BaEuH<sub>2</sub>I<sub>2</sub> (P4mm)
functional: r2SCAN+rVV10
mean Bader charge on barium atoms: 1.43 e
mean Bader charge on europium atoms: 1.47 e
mean Bader charge on hydrogen atoms: -0.71 e
mean Bader charge on iodine atoms: -0.75 e

C15H18N2O2 (P-1)
functional: r2SCAN+rVV10
mean Bader charge on carbon atoms: 0.20 e
mean Bader charge on hydrogen atoms: 0.13 e
mean Bader charge on oxygen atoms: -1.29 e
mean Bader charge on nitrogen atoms: -1.37 e